Formula & Space group & System & Functional & Remark & Result \\
\hline
amorphous oxide with a metal composition of In:Ga:Zn = 1:1:2 & - & O atom (bonded to 2 In, 1 Ga and 1 Zn; 2.71 Å from the defect) at an O vacancy with one H 3.4 Å away (charge -1; as H on metal; the missing O was bonded to 1 Ga and 3 Zn; the metals nearest to the vacant site are Zn at 1.5 Å, Ga at 1.6 Å, Zn at 2.8 Å, Zn at 3.3 Å and Zn at 3.4 Å) & r2SCAN & not checked against measurements; a learned potential made the glass; metals trap two of the electrons, and in HSE06 such forms are almost never as stable as charge +1; without the cell's charged background, about 0.2 eV higher per unit of positive charge; with the core hole its sign may differ & initial-state O 1s binding-energy shift (relative to its element's mean in the defect-free film) 0.19 eV; initial-state O 1s binding-energy shift (relative to the same atom without the defect) 0.14 eV \\
monoclinic HfO$_{2}$ & - & nearest-neighbor Ti$_\text{Hf}$–Zr$_\text{Hf}$ pair, charge -2, spin 1, about C1 symmetry, nucleus: Hf with 7 O at 2.05 to 2.25 Å, 4.02 Å from the atom with the most spin & PBEsol on HSE06 geometries & hardly checked against measurements for such a metal; the isotropic part lacks core polarization & isotropic ¹⁷⁷Hf hyperfine coupling a 3.33 MHz; axial ¹⁷⁷Hf hyperfine coupling b (A∥ = a + 2b) 0.22 MHz \\
rhombohedral LaAlO$_{3}$ & R$\bar{3}$c & Ge$_\text{Al}$ center & r2SCAN & - & distance from the Ge atom to its nearest neighbour, O (charge +1) 1.89 Å; displacement of the Ge atom from the lattice site (charge +1) 0.00 Å \\
reaction Al(N(CH3)2)(acac)* → Al(acac)* + N(CH3)2* on Al/Cu-terminated η2-CuAl(001) (axes b < c < a) & - & acac: acetylacetonate & RPBE//rev-vdW-DF2 & the saddle has no imaginary mode on a rigid slab & activation barrier from the adsorbed reactant 1.06 eV \\
Si & Fd$\bar{3}$m & Cr_Si at the perfect screw dislocation, Burgers vector 1/2⟨110⟩, line along ⟨110⟩, core structure: glide set, reconstructed with a double period, one defect per 15.4 Å of line & r2SCAN & not checked against measurements & transition level above the bulk valence band (0/-1, in the bulk) 0.77 eV \\
tantalum nitride (TaN) & P$\bar{6}$2m & vacancy-assisted Ag migration, on Ta's site, paired with a vacancy of Ta, rich limits set by the pure elements or spontaneous vacancies, ignoring other compounds & RPBE on r²SCAN geometries & the same calculation in r2SCAN missed its lab check; may not be converged with the cell's size; diffusion in real samples may be far faster & activation energy of diffusion with equilibrium vacancies (Ta-rich) 6.07 eV; activation energy of diffusion with equilibrium vacancies (N-rich) 4.10 eV \\
gallium phosphide (GaP) & - & nearest-neighbor Mg$_\text{Ga}$–Mg$_\text{Ga}$ pair, charge -1, spin 1/2, about C2v symmetry, nucleus: P with 4 Ga at 2.35 to 2.37 Å, 3.76 Å from the atom with the most spin, mean of 4 alike & PBEsol on HSE06 geometries & probably depends on the cell's size; the isotropic part lacks core polarization; in a test radical the isotropic part was over 25% off the all-electron value & isotropic ³¹P hyperfine coupling a 5.46 MHz; axial ³¹P hyperfine coupling b (A∥ = a + 2b) 8.75 MHz \\
amorphous In-Ga-O with In:Ga = 3:1 & - & In atom (bonded to 5 O; 2.98 Å from the defect) at interstitial H (charge +1; as a hydroxyl; nearest metals Ga at 2.2 Å, In at 2.6 Å, In at 3.0 Å, Ga at 3.1 Å and In at 3.2 Å) & HSE06 on r²SCAN geometries & such values missed their lab check, which had only other elements; a learned potential made the glass & quadrupole coupling C_Q of ¹¹⁵In 202 MHz \\
N on Si's site with added H near the interface of SiO2 on Si0.75Ge0.25(001) strained to Si & - & 8.1 Å into the Si0.75Ge0.25 from interface 1 & HSE06 & one site in one model; the passivant doesn't stay bonded at the defect; not checked against measurements & binding energy (positive if bound) relative to a free H atom (charge 0 before and after) 2.74 eV; binding energy (positive if bound) relative to a free H atom (Fermi level at the VBM of Si0.75Ge0.25) 2.60 eV; binding energy (positive if bound) relative to a free H atom (Fermi level at mid-gap of Si0.75Ge0.25) 2.74 eV; binding energy (positive if bound) relative to a free H atom (Fermi level at the CBM of Si0.75Ge0.25) 2.35 eV \\
the reaction CNH2* → CNH* + H* on Al-terminated Ni2Al3(10-11) & - & - & rev-vdW-DF2 & this method missed its lab check & activation barrier from the adsorbed reactant 1.68 eV \\
4H-SiC & P6$_{3}$mc & Nb$_\text{Si}$ center, 4H polytype, charge -1, spin 1, on the quasi-cubic site of Si, about C3v symmetry & HSE06 & - & net spin on all the C atoms 0.36 electrons; net spin on all the Nb atoms 1.29 electrons; net spin on all the Si atoms 0.35 electrons \\
ZrO$_{2}$ glass & - & one triplet O2 molecule, at one cell's bottleneck, centred 1.53 Å from the nearest atom of the undisturbed glass, closest contact O to Zr 2.12 Å & rev-vdW-DF2 on r²SCAN+rVV10 geometries & not checked against measurements; a learned potential made the glass; bonds of the glass change; the search can miss sites where the gas takes an electron or reacts; for the intact gas, which may also react with the glass; the gas reacts beyond the saddle; a lower path may be missing & barrier to permeation (highest point of the easiest path through the glass, relative to the free gas) 4.20 eV \\
antipolar Pbca phase of HfO$_{2}$ with Er substituted on 6.25% of the cation sites and 1.56% of the O sites vacant for charge compensation & - & clamped to the polar phase's (001) plane at +2% biaxial strain, in its own lowest orientation, one quasi-random Hf30Er2O63 cell & HSE06 on r²SCAN+rVV10 geometries & not checked against measurements; 4f levels left out & calculated band gap (counting any defect levels) 5.4 eV \\
aqueous conversion of [Zr(C9H6NO)(OH)3(H2O)] (distorted octahedral, singlet, ligand bound by 1 phenolic O and 1 ring N) to [Zr(C9H6NO)(OH)3(H2O)2] (octahedral, singlet, ligand bound by 1 phenolic O) & - & balanced by liquid water; ligand, in any protonation state: 8-hydroxyquinolinate & PBE0-D3(BJ)/SMD//B3LYP-D4 with no outer waters & not checked against measurements & standard Gibbs energy change at 25 °C 30.3 kJ/mol \\
amorphous oxide with a metal composition of In:Ga:Zn = 1:4:1 & - & O atom (bonded to 2 In and 1 Zn; 3.84 Å from the defect) at an O vacancy holding one H (charge -1; as H on metal; the missing O was bonded to 2 Ga and 1 Zn; nearest metals Zn at 1.6 Å, Ga at 1.7 Å, Ga at 1.9 Å, Ga at 3.2 Å and Ga at 3.2 Å) & LAK on r²SCAN geometries & such values missed their lab check; a learned potential made the glass; metals trap two of the electrons, and in HSE06 such forms are almost never as stable as charge +1 & quadrupole coupling C_Q of ¹⁷O 5.02 MHz \\
AlH3(N(CH3)3) adsorbed on Al-terminated Al3Ta(110) precovered with 5.7 I per nm² & - & 1.4 nm² cell & rev-vdW-DF2 & the layer rearranges into a higher form than its reference, and a lower one may exist; an adsorbed state may be short-lived & shortest bond from adsorbate Al to surface Al 3.04 Å; shortest bond from adsorbate H to surface Ta 1.85 Å; shortest bond from adsorbate H to surface Al 1.74 Å; Al-N bond length within the adsorbate 2.10 Å; C-N bond length within the adsorbate 1.49 Å; longest Al-H bond length within the adsorbate 1.82 Å \\